alpha-cristobalite SiO₂ (101) surface carrying 4.9 × 10¹⁴ single silanols/cm², band of the O-H stretch of weakly hydrogen-bonded OH bonded to Si (one mode per cell) at the reacting site before the step O-SiMe3* + SiH(NMe2)3 → O-SiH(NMe2)2* + SiMe3(NMe2) (earlier: SiMe3(NMe2) binds at O-H and loses NMe2 as HNMe2), in-plane cell area of 1.6 nm²
functional: rev-vdW-DF2
remark: not checked against measurements
infrared intensity (per cell, field normal to the surface): 16 km/mol